Within r2SCAN, Nb2MoSi6 (C222) is found to have a density of states within about 0.2 eV of the Fermi level of 0.293 states/eV per atom.

SrAg2ZrSn2 (R3m) (+0.8% biaxial strain in the (0001) plane) was studied in AM05, where its density of states within about 0.2 eV of the Fermi level equals 0.192 states/eV per atom, its energy relative to the unstrained cell equals 1.285 meV/atom and its mean in-plane stress, positive in tension equals 0.983 GPa.

Within r2SCAN, δ2-MoN (ε$_{biax}$ = +2.25% in the (0001) plane) is found to have a density of states within about 0.2 eV of the Fermi level of 0.470 states/eV per atom, a mean Fermi velocity of 6.891 10⁵ m/s, an energy relative to the unstrained cell of 20.18 meV/atom and a mean in-plane stress, positive in tension of 13.61 GPa.

B2 MgLu (No. 221) was studied in WC, where its density of states within about 0.2 eV of the Fermi level equals 1.131 states/eV per atom, its mean Fermi velocity equals 3.480 10⁵ m/s, its Drude plasma energy (mean over directions) equals 4.596 eV and its resistivity times mean free path, ρλ (mean over directions) equals 10.21 10⁻¹⁶ Ω m².

Within revPBE, Ca1 O6 Ru2 Sr1 (No. 123) (external pressure of 8 GPa) (remark: doubtful) is found to have a density of states within about 0.2 eV of the Fermi level of 0.454 states/eV per atom and a largest spin moment on one atom of 1.137 μB.

Within PBE, C49 TiSi$_{2}$ ([010] axis strained by +2%, remaining dimensions unchanged) is found to have a density of states within about 0.2 eV of the Fermi level of 0.274 states/eV per atom, an energy relative to the unstrained cell of 3.010 meV/atom and a uniaxial stress, positive in tension of 3.601 GPa.

Within PBEsol, anti-NiAs-type NbN is found to have a density of states within about 0.2 eV of the Fermi level of 0.310 states/eV per atom and a mean Fermi velocity of 4.188 10⁵ m/s.

Within LDA, As1 Ga4 Sb3 (No. 215) (remark: doubtful) is found to have a density of states within about 0.2 eV of the Fermi level of 0.040 states/eV per atom.

Within PBEsol, As3 P1 Sn6 (No. 166) (external pressure of 0.5 GPa) (remark: doubtful) is found to have a density of states within about 0.2 eV of the Fermi level of 0.283 states/eV per atom.

Mo1 Nb1 (No. 65) (external pressure of 8 GPa) was studied in PBEsol, where its density of states within about 0.2 eV of the Fermi level equals 0.600 states/eV per atom and its mean Fermi velocity equals 7.969 10⁵ m/s.

As1 In1 (No. 194) was studied in PBEsol, where its density of states within about 0.2 eV of the Fermi level equals 0.396 states/eV per atom and its mean Fermi velocity equals 8.078 10⁵ m/s.

Hg3CdS2Te2 (P4/mmm) (at 6 GPa) was studied in rSCAN, where its density of states within about 0.2 eV of the Fermi level equals 0.400 states/eV per atom.